1. NiSi(010) (clean surface, Pnma indexing, b = shortest axis), surface Si atom (bonded to 4 Ni and Si, and to O of the adsorbate; 0.1 Å below the adsorbate-free surface's top heavy atom) beside reacted Cr(CO)6 (split into C5CrO5 (on Ni and Si) and CO (on Ni)), coverage 0.89 per nm²: r²SCAN+rVV10 (remark: the thin slab distorts; the surface is metastable, as it has a lower form; other products may be lower) shortest Si–Ni bond length 2.23 angstrom, maximum Si–Ni bond length 2.41 angstrom, internuclear distance of the silicon-silicon bond 2.43 angstrom, length of the Si-O bond to the adsorbed species 1.88 angstrom